CrI3 (C2/m) by r2SCAN with spin–orbit coupling -> orbital moments (spins along [0.18 0 1], Cr) 0.058 μB, orbital moments (spins along [1 0 0.14], Cr) 0.054 μB
Sc6SbSe2S3 (C2/m) by r2SCAN -> field gradient Vzz (Sb) 3.43 ×10²¹ V/m², field gradient's asymmetry (Sb) 0.20, quadrupole coupling size (Sb) 45.0 MHz, highest NQR line (Sb) 13.4 MHz, field gradient Vzz (Se) 3.68 ×10²¹ V/m², field gradient's asymmetry (Se) 0.17
cubic TiCoRuGa (F-43m) by r2SCAN -> interband ε2 (3 eV) 26, interband ε2 (5 eV) 12
rhombohedral LiOsO3 (R-3c) by r2SCAN -> bulk over shear modulus 1.87, longitudinal sound speed 6.25 km/s, transverse sound speed 3.49 km/s, mean sound speed 3.89 km/s, Debye temperature 540 K, minimum lattice thermal conductivity 1.6 W/(m K)
cubic AgZr2S4 (Fd-3m) by r2SCAN -> states at the Fermi level per eV per atom of its element (Ag 4d) 0.027, states at the Fermi level per eV per atom of its element (Zr 4d) 1.43, states at the Fermi level per eV per atom of its element (S 3p) 0.10
Rb3CeBi2S6 (C2/m) by r2SCAN+rVV10 -> electron density of states mass 1.2 m_e, effective density of conduction states at 300 K 3.3e+19 per cm³, distance to the next conduction band of its spin 0.17 eV, distance to the conduction bottom of the other spin 0.01 eV, hole density of states mass 21 m_e, effective density of valence states at 300 K 2.4e+21 per cm³
orthorhombic Ba2PtH6 (Cmce) by r2SCAN -> gap slope with pressure -46.1 meV/GPa, calculated gap slope with log volume 1.80 eV, calculated least direct gap slope with log volume 1.60 eV, hydrostatic bulk modulus 39.0 GPa
triclinic C10H7NS (P-1) by r2SCAN+rVV10 -> distance to the next valence band 0.06 eV